{"compound": "AgCd₃Pt₆", "space_group": "Pm", "method": "HSE06 hybrid DFT", "formation energy [eV per atom]": -0.21}
{"compound": "ordered GaTe₀.₅Se₀.₅", "space_group": "P6̄m2", "system": "ε_[112̄0] = -1.2%, uniaxial", "method": "rVV10", "lowest optical phonon at the zone centre (negative if imaginary) [cm⁻¹]": 19.28}
{"compound": "Co₂HfSi₂", "space_group": "I4/mmm", "system": "6 GPa", "method": "PET-OMAD-S (machine-learned potential)", "remark": "without LO-TO splitting", "highest zone-center phonon frequency [cm⁻¹]": 560}
{"compound": "MnTe₂", "space_group": "P6₃/mmc", "method": "vdW-DF2", "remark": "not the ground state", "net magnetic moment [μB per atom]": 1.01}
{"compound": "ordered In₀.₂Ga₀.₈P", "space_group": "I4̄", "method": "HSE06 hybrid DFT", "calculated smallest direct gap [eV]": 2.438}
{"compound": "As₂Ba₄BrH", "space_group": "R3̄m", "system": "(0001) in-plane biaxial strain of +3%", "method": "DFT (PBEsol)", "lowest optical phonon at the zone centre (negative if imaginary) [cm⁻¹]": 41.40, "mean electronic relative permittivity": 7.255, "long-wavelength refractive index (mean over directions)": 2.693}
{"compound": "As₂In₄NP", "space_group": "Cm", "method": "HSE06 hybrid DFT", "volume [Å³ per atom]": 24.0}
{"compound": "HfRu₃Ti₂", "space_group": "P4/mmm", "method": "HSE06 hybrid DFT", "volume [Å³ per atom]": 15.1}
{"compound": "H₄La₄S₂SeTe", "space_group": "C2/m", "system": "(001) in-plane biaxial strain of +1.6%", "method": "DFT (PBEsol)", "lowest optical phonon at the zone centre (negative if imaginary) [cm⁻¹]": 80.52, "mean electronic relative permittivity": 8.452, "long-wavelength refractive index (mean over directions)": 2.907}
{"compound": "InAl2N3", "space_group": "P3m1", "system": "-1% uniaxial strain along [0001]", "method": "DFT (PBEsol)", "volume [Å³ per atom]": 12.0}
{"compound": "Ag₂CuPd", "space_group": "I4/mmm", "method": "optB88-vdW", "volume [Å³ per atom]": 16.0}
{"compound": "F₆HgLiNa", "space_group": "P312", "method": "WC", "remark": "doubtful: it includes the strain energy of another functional's geometry", "formation energy [eV per atom]": -1.68}
{"compound": "Ba₂Cu₂HfS₅", "space_group": "C2/m", "method": "HSE06 hybrid DFT", "calculated band gap [eV]": 1.08}
{"compound": "KRb3Pd2H4", "space_group": "Amm2", "method": "MACE-MPA-0 (machine-learned potential)", "bulk modulus [GPa]": 17}
{"compound": "AuGeAs2", "space_group": "C2/m", "method": "r2SCAN-L", "volume [Å³ per atom]": 20.7}
{"compound": "HfIrNbTi", "space_group": "F4̄3m", "method": "r2SCAN meta-GGA", "volume [Å³ per atom]": 16.8}
{"compound": "α-PbO2-type GeO₂", "system": "(001) in-plane biaxial strain of +1.5%", "method": "PET-MAD-S 1.6+D3(BJ) (machine-learned potential)", "energy relative to the unstrained cell [meV/atom]": 5.646, "mean in-plane stress, positive in tension [GPa]": 6.490}
{"compound": "LaIn2", "space_group": "Fd-3m", "method": "HSE06 hybrid DFT", "volume [Å³ per atom]": 27.3}
{"compound": "In4BPSb4", "space_group": "R3m", "method": "SevenNet-l3i5 (machine-learned potential)", "volume [Å³ per atom]": 31.6}
{"compound": "Ga₃VZn₃", "space_group": "R3̄m", "method": "DFT (PBEsol)", "lowest optical phonon at the zone centre (negative if imaginary) [cm⁻¹]": 61.36, "resistivity from phonons at 300 K (in the basal plane) [μΩ cm]": 12.19, "resistivity from phonons at 300 K (along c) [μΩ cm]": 18.72, "electron-phonon coupling constant λ": 0.281, "electrons' mean free path at 300 K [nm]": 11.00}
{"compound": "BPd₂", "space_group": "Pnnm", "system": "(100) in-plane biaxial strain of -2.4%", "method": "HSE06 hybrid DFT", "lowest optical phonon at the zone centre (negative if imaginary) [cm⁻¹]": 86.90}
{"compound": "BaZrO3", "space_group": "Imma", "method": "HSE06 hybrid DFT", "remark": "doubtful: two programs disagree under PBEsol", "mean distance to the nearest neighbour [Å]": 2.256, "mean distance from the Ba site to its 5 nearest neighbours [Å]": 2.919}
{"compound": "Bi₄Gd₃LaY₄", "space_group": "C2/m", "method": "r2SCAN meta-GGA", "formation energy [eV per atom]": -0.80}
{"compound": "AlBaCu₂", "space_group": "R3̄m", "method": "r2SCAN meta-GGA", "remark": "without LO-TO splitting", "highest zone-center phonon frequency [cm⁻¹]": 313}